Computed values

Task: estimate the r²SCAN+rVV10 result for K3Sc2VSe6 (space group C2/m).
Answer: dNN(V–Se) 2.63 Å, dNN(Sc–Se) 2.72 Å and dNN(K–Se) 3.20 Å

Task: estimate the r²SCAN result for Ca2Pd2Al (space group C2/c).
Answer: elastic stiffness constant C44 26.7 GPa, elastic stiffness constant C55 35.1 GPa, elastic stiffness constant C66 36.7 GPa, elastic stiffness constant C15 -9.4 GPa, elastic stiffness constant C25 3.4 GPa and elastic stiffness constant C35 -8.3 GPa

Q: What does r²SCAN+rVV10 give for HNO3 (space group P21/c)?
A: The hole effective mass along the b axis is 3.3 m_e and the hole effective mass at 5° from the c axis is 20 m_e.

Task: estimate the r²SCAN result for Ca2Pt9Ga6 (space group P6/mmm).
Answer: reflectance at 450 nm 62 %, reflectance at 550 nm 65 %, reflectance at 633 nm 68 % and reflectance at 650 nm 68 %